{"compound": "Ga2TeSe", "system": "sheet", "method": "MACE-MPA-0 (machine-learned potential)", "formation energy per atom [eV per atom]": -0.47}
{"compound": "Sr2PbO4-type SnCd2O4", "method": "MACE-MPA-0 (machine-learned potential)", "formation energy per atom [eV per atom]": -1.48}
{"compound": "HfSiO4 (010)", "space_group": "Cmmm", "system": "film 16.4 angstroms in thickness", "method": "PBEsol", "remark": "doubtful: it includes the strain energy of another functional's geometry", "γ_surf [J/m2]": 1.41}
{"compound": "lonsdaleite-type Sn (10-10)", "system": "H-capped slab of thickness 12.0 Å", "method": "PBEsol", "calculated electronic band gap [eV]": 0.21, "observed": "bulk Sn (α (gray tin)): band gap 0.0 eV"}
{"compound": "Mg3ZnO4", "space_group": "Cmmm", "system": "under -1% of biaxial strain in the (001) plane ({110} on the underlying cubic axes)", "method": "B3LYP", "calculated largest Eg near the Fermi energy [eV]": 5.780, "calculated ε(lowest unoccupied) − ε(highest occupied) [eV]": 5.780}
{"compound": "L10 FeNi (110)", "space_group": "P4/mmm", "system": "film 8.7 angstroms in thickness", "method": "r²SCAN", "work function Φ [eV]": 4.57}
{"compound": "ZnMg5Si2O10", "space_group": "C2/m", "method": "rigid-ion Morse (force field)", "compression modulus [GPa]": 148}
{"compound": "MoSi2-type Au2Al (001)", "system": "film 4.4 angstroms in thickness", "method": "r²SCAN", "remark": "doubtful: it includes the strain energy of another functional's geometry", "γ_surf [J/m2]": 1.16}
{"compound": "GeSi2 (010)", "space_group": "Imm2", "system": "H-capped slab of thickness 11.7 Å", "method": "PBEsol", "valence band maximum below the vacuum level [eV]": 4.53}
{"compound": "Ni3CoFe2 (100)", "space_group": "C2", "system": "film 8.1 angstroms in thickness", "method": "PBE", "magnetic moment [Bohr magnetons per atom]": 1.52}
{"compound": "wurtzite SiGe", "space_group": "P63mc", "system": "neutral germanium-on-silicon antisite defect, Ge-rich case, periodic cell with 36 atoms", "method": "PBE", "formation energy E_f [eV]": 0.06}
{"compound": "LaNi2Si", "space_group": "R-3m", "system": "neutral La vacancy, 32-atom cell", "method": "r²SCAN", "density of states N(E) averaged over approximately EF ± 0.4 eV [states/eV per atom]": 0.648}